With RPBE//rev-vdW-DF2, we obtain for tetragonal Cl3OW (P4_2/mnm) (remark: not checked against measurements; has imaginary modes) a formation free energy at 200 °C, harmonic approximation, from elemental solid W plus O2 and Cl2 gases at 1 and 1 bar respectively of -0.820 eV/atom, a formation free energy at 300 °C, harmonic approximation, from elemental solid W plus O2 and Cl2 gases at 1 and 1 bar respectively of -0.756 eV/atom and a formation free energy at 400 °C, harmonic approximation, from elemental solid W plus O2 and Cl2 gases at 1 and 1 bar respectively of -0.692 eV/atom. Calculations on monoclinic I2MoO2 (C2/c) with rev-vdW-DF2 (remark: not checked against measurements; has imaginary modes; its phonons are doubtful) yield a formation free energy at 200 °C, harmonic approximation, from elemental solid Mo plus O2 and I2 gases at 1 and 1 bar respectively of -1.028 eV/atom, a formation free energy at 300 °C, harmonic approximation, from elemental solid Mo plus O2 and I2 gases at 1 and 1 bar respectively of -0.962 eV/atom and a formation free energy at 400 °C, harmonic approximation, from elemental solid Mo plus O2 and I2 gases at 1 and 1 bar respectively of -0.896 eV/atom.